Simulation summary

F-atom loss on electron ionization of gaseous NbFCl (products: NbCl⁺ + F + 2 e⁻) by ωB97M-V//ωB97X-D3(BJ) (remark: not checked against measurements) => E_th (thermochemical, 0 K) 13.60 eV
gas-phase ion-pair formation e⁻ + HCOOMe → CH2OCHO⁺ + H⁻ + e⁻, parent molecule: methyl formate by ωB97M-V//ωB97X-D3(BJ) (remark: not checked against measurements) => E_th (thermochemical, 0 K) 11.19 eV
Br⁻ + SiH₂⁺ ion-pair channel of gas-phase SiH₂Br under electron impact by r2SCAN-D4//ωB97X-D3(BJ) (remark: not checked against measurements) => E_th (thermochemical, 0 K) 8.94 eV
the gas-phase dissociative ionization e⁻ + Sn(NH2)4 → Sn(NH2)3 + NH2⁺ + 2 e⁻ by PBE0-D3(BJ)//ωB97X-D3(BJ) (remark: not checked against measurements) => E_th (thermochemical, 0 K) 14.06 eV
the gas-phase dissociative ionization e⁻ + SiMe2(nBu) → SiMe(nBu)⁺ + CH3 + 2 e⁻ by CCSD(T)//ωB97X-D3(BJ) (remark: not checked against measurements) => E_th (thermochemical, 0 K) 9.91 eV
gas-phase dissociative ionization e⁻ + FeCp2 → FeCp + Cp⁺ + 2 e⁻ by r2SCAN-D4//ωB97X-D3(BJ) (remark: not checked against measurements; a ground state's spin is unsure) => E_th (thermochemical, 0 K) 12.76 eV
dissociative (e,2e) reaction of gas-phase InCl₂(OSiH₃) leading to neutral InCl₂ and structurally rearranged SiH₃O⁺ by B2GP-PLYP-D3(BJ)//ωB97X-D3(BJ) (remark: not checked against measurements) => E_th (thermochemical, 0 K) 9.83 eV
the gas-phase dissociative ionization e⁻ + Ag(O2CH) → Ag + O2CH⁺ (rearranged) + 2 e⁻ by r2SCAN-D4//ωB97X-D3(BJ) (remark: not checked against measurements) => E_th (thermochemical, 0 K) 10.66 eV
electron-attachment-induced cleavage of vapor-phase GeH₂(NH₂) into neutral GeH(NH₂) and the atomic hydrogen anion by B2GP-PLYP-D3(BJ)//ωB97X-D3(BJ) (remark: not checked against measurements) => E_th (thermochemical, 0 K) 1.14 eV
gas-phase dissociative electron attachment e⁻ + HfCpMe → HfCp⁻ + CH3 by r2SCAN-D4//ωB97X-D3(BJ) (remark: not checked against measurements) => E_th (thermochemical, 0 K) 2.46 eV
the gas-phase dissociative electron attachment e⁻ + AgCl(PH3) → AgCl⁻ + PH3 by PBE0-D3(BJ)//ωB97X-D3(BJ) (remark: not checked against measurements) => E_th (thermochemical, 0 K) -0.18 eV
electron-attachment-induced cleavage of vapor-phase SiH₂ClI into neutral SiHClI and the atomic hydrogen anion by B2GP-PLYP-D3(BJ)//ωB97X-D3(BJ) (remark: not checked against measurements) => E_th (thermochemical, 0 K) 3.17 eV
gas-phase dissociative electron attachment e⁻ + Si(NMe2)(OMe) → Si(NMe2)⁻ + OCH3 by PBE0-D3(BJ)//ωB97X-D3(BJ) (remark: not checked against measurements; a ground state's spin is unsure) => E_th (thermochemical, 0 K) 4.09 eV
gas-phase dissociative electron attachment e⁻ + Si(OMe)(OEt) → Si(OEt)⁻ + OCH3 by PBE0-D3(BJ)//ωB97X-D3(BJ) (remark: not checked against measurements) => E_th (thermochemical, 0 K) 3.96 eV
O⁻ + TeOF⁺ ion-pair channel of gas-phase TeO₂F under electron impact by ωB97M-V//ωB97X-D3(BJ) (remark: not checked against measurements) => E_th (thermochemical, 0 K) 10.45 eV
dissociative ionization of gaseous Re(OH)₂ to Re(OH)⁺ + OH + 2e⁻ by electron impact by B2GP-PLYP-D3(BJ)//ωB97X-D3(BJ) (remark: not checked against measurements; includes a large, rough spin-orbit shift; a ground state's spin is unsure) => E_th (thermochemical, 0 K) 12.39 eV
gas-phase dissociative electron attachment e⁻ + AlH2(tBu) → AlH2 + tBu⁻ by r2SCAN-D4//ωB97X-D3(BJ) (remark: not checked against measurements) => E_th (thermochemical, 0 K) 2.77 eV
the gas-phase dissociative electron attachment e⁻ + SiH3CH2SiH2Me → SiH2Me + CH2SiH3⁻, parent molecule: 1,3-disilabutane by CCSD(T)//ωB97X-D3(BJ) (remark: not checked against measurements) => E_th (thermochemical, 0 K) 2.77 eV
gas-phase dissociative ionization e⁻ + SnCl4(NHMe2) → SnCl4 + HNMe2⁺ + 2 e⁻ by B2GP-PLYP-D3(BJ)//ωB97X-D3(BJ) (remark: not checked against measurements) => E_th (thermochemical, 0 K) 9.07 eV
NH₂⁺ + SiCl₃ + 2e⁻ fragmentation channel of gas-phase SiCl₃(NH₂) under electron impact by B2GP-PLYP-D3(BJ)//ωB97X-D3(BJ) (remark: not checked against measurements) => E_th (thermochemical, 0 K) 15.70 eV
gas-phase ion-pair production with cation rearrangement (e⁻ + SiH₂(NSi₂H₆) → SiH₂⁻ + NSi₂H₆⁺ + e⁻) by B2GP-PLYP-D3(BJ)//ωB97X-D3(BJ) (remark: not checked against measurements) => E_th (thermochemical, 0 K) 8.53 eV
gas-phase electron-impact dissociative ionization RhH(OAc)₂ + e⁻ → H⁺ + Rh(OAc)₂ + 2e⁻ by ωB97M-V//ωB97X-D3(BJ) (remark: not checked against measurements) => E_th (thermochemical, 0 K) 15.95 eV
gas-phase dissociative ionization e⁻ + RuCpMe → RuCp + CH3⁺ + 2 e⁻ by r2SCAN-D4//ωB97X-D3(BJ) (remark: not checked against measurements) => E_th (thermochemical, 0 K) 13.05 eV
gas-phase ion-pair formation e⁻ + GaMe(tBu) → Ga(tBu)⁺ + CH3⁻ + e⁻ by PBE0-D3(BJ)//ωB97X-D3(BJ) (remark: not checked against measurements) => E_th (thermochemical, 0 K) 8.24 eV